bare Ru(0001) surface, reaction Ti(NMe2)4 → Ti(NMe2)3* + NMe2* (Ti(NMe2)4 = tetrakis(dimethylamido)titanium) at a full inhibitor layer of (dimethylamino)trimethylsilane (bound by SiMe3(NMe2) → SiC5H14N* + ½ H2; 1.9 per nm²), 10 Pa gas pressure, 1.57 nm² cell by transition-state theory on optB88-vdW//r2SCAN+rVV10 (remark: not checked against measurements; from a constrained structure, not a true saddle; the inhibitors move aside, over an unknown barrier; the top may be a constrained point on the way into the layer; with estimated vibrations) → log10 of the rate constant of the reaction from the adsorbed state in s⁻¹ (250 °C) 0.6
amorphous Si3N4 film surface with NH2 and NH site densities of 4.3 and 4.3 nm⁻², respectively, reaction Mo(CO)6 → MoC6O6(NH2)* (in which the surface's Si-N bond parts, with what it took from the surface in brackets) at a full inhibitor layer of trichloro(propyl)silane (bound by Si(nPr)Cl3 + H* → SiC3H7Cl2* + HCl; 2.6 per nm²), 10 Pa gas pressure, 1.16 nm² cell by transition-state theory on optB88-vdW//r2SCAN+rVV10 (remark: not checked against measurements; a higher saddle may lie on the way; an unconfirmed saddle; its edge-sharing tetrahedra may be unusually reactive; one patch of a glass that a learned potential made; the slab has a lower form; with estimated vibrations) → log10 of the rate constant of the reaction from the adsorbed state in s⁻¹ (250 °C) -19.7
bare W(110) surface, reaction Ru(EtCp)(dmpd) → C14H19Ru* + H* (by C-H scission; Ru(EtCp)(dmpd) = (2,4-dimethylpentadienyl)(ethylcyclopentadienyl)ruthenium), 10 Pa gas pressure, 1.13 nm² cell by transition-state theory on optB88-vdW//r2SCAN+rVV10 (remark: r2SCAN+rVV10 missed its lab check on sticking probabilities; crowded by its periodic images; from a constrained structure, not a true saddle; the adsorbed molecule has a nearly broken bond; with estimated vibrations) → log10 of the rate constant of the reaction from the adsorbed state in s⁻¹ (250 °C) -5.1
bare Mo(110) surface, reaction Hf(NMe2)4 → C8H23HfN4* + H* (by C-H scission; Hf(NMe2)4 = tetrakis(dimethylamido)hafnium) at a full inhibitor layer of aniline (bound by aniline → C6H6N* + ½ H2; 2.6 per nm²), 10 Pa gas pressure, 1.54 nm² cell by transition-state theory on optB88-vdW//r2SCAN+rVV10 (remark: not checked against measurements; with estimated vibrations) → log10 of the rate constant of the reaction from the adsorbed state in s⁻¹ (250 °C) -5.1
methylated amorphous SiO2 (a model of SiOCH), with 2.8 Si-CH3 and 1.4 OH per nm², reaction RuCpEt(CO)2 → Ru(C5H5)Et(CO)* + CO (RuCpEt(CO)2 = dicarbonyl(cyclopentadienyl)(ethyl)ruthenium), 1.45 nm² cell, gas at 10 Pa by transition-state theory on ωB97M-V//r2SCAN+rVV10 (remark: r2SCAN+rVV10 missed its lab check on sticking probabilities; one patch of a glass that a learned potential made; the slab may have a lower form; with estimated vibrations) → log10 of the rate constant of the reaction from the adsorbed state in s⁻¹ (250 °C) -7.3
amorphous Al2O3 with 7.2 OH per nm², reaction O-H* + AlMe2(OiPr) → O-AlMe2* + iPrOH (AlMe2(OiPr) = isopropoxodimethylaluminium) at a full inhibitor layer of bis(dimethylamino)dimethylsilane (bound by SiMe2(NMe2)2 + H* → SiC4H12N* + C2H7N; 1.8 per nm²), less one molecule per cell,, 1.11 nm² cell, gas at 10 Pa by transition-state theory on HSE06-D3(BJ)//r2SCAN+rVV10 (remark: not checked against measurements; one patch of a glass that a learned potential made; the slab has a lower form; with estimated vibrations) → log10 of the rate constant of the reaction from the adsorbed state in s⁻¹ (250 °C) 5.9
amorphous HfO2 surface with an OH density of 6.7 nm⁻², reaction O-H* + benzaldehyde → O-(benzaldehyde·H)*, 10 Pa gas pressure, 1.19 nm² cell by transition-state theory on optB88-vdW//r2SCAN+rVV10 (remark: r2SCAN+rVV10 missed its lab check on sticking probabilities; one patch of a glass that a learned potential made; with estimated vibrations) → log10 of the rate constant of the reaction from the adsorbed state in s⁻¹ (250 °C) 0.7
clean (100) surface of TiN, reaction [C5H4N]* + RuCp2 → C5H5* + [C5H4N]Ru(C5H5)* (RuCp2 = bis(cyclopentadienyl)ruthenium) at a full inhibitor layer of pyridine (bound by pyridine → C5H4N* + ½ H2; 4.5 per nm²), 10 Pa gas pressure, 1.78 nm² cell by transition-state theory on rev-vdW-DF2//r2SCAN+rVV10 (remark: not checked against measurements; from a constrained structure, not a true saddle; with estimated vibrations) → log10 of the rate constant of the reaction from the adsorbed state in s⁻¹ (250 °C) -46.2